DFT results

Formula, Case, Functional, Remark, Core-level Hf 4f7/2 binding-energy shift (relative to the substrate's own line) [eV], Initial-state part of the Hf 4f7/2 shift (relative to the substrate's own line) [eV], Final-state (screening) part of the Hf 4f7/2 shift (relative to the substrate's own line) [eV]
pristine monoclinic HfO2(001), "surface Hf atom (bonded to 6 O, and to F of the adsorbate; 1.1 Å below the adsorbate-free surface's top heavy atom) beside reacted WF6 (split into F5OW (with O from the slab, on Hf) and F (on Hf)), adsorption density 0.95 nm⁻²", r²SCAN ΔSCF on r²SCAN+rVV10 geometries, "its lab check passed, but had no case like this; the surface is metastable, as it has a lower form; other products may be lower; less sure for a transition metal in a compound", -0.15, -0.31, 0.16